Ruddlesden-Popper dicalcium manganate (space group I41/acd)
functional: r2SCAN meta-GGA
density: 4.12 g/cm³
cohesive energy: 5.50 eV/atom
measured: Ca2MnO4 (K2NiF4 type, I4/mmm): density 4.067 g/cm³ (powder, 298 K, from measured lattice constants, X-ray density)

SrCa7Zn24O32 (space group P1), (1-11) slab
functional: r2SCAN meta-GGA
surface energy: 0.8 J/m2

Li24PbMn3Cl32 (space group I4/mmm)
functional: r2SCAN+U
bulk modulus: 30 GPa

NiTiTeO6 (space group P42nm)
functional: HSE06 hybrid DFT
calculated least direct gap: 3.82 eV
density: 5.72 g/cm³
energy above competing phases: -19 meV/atom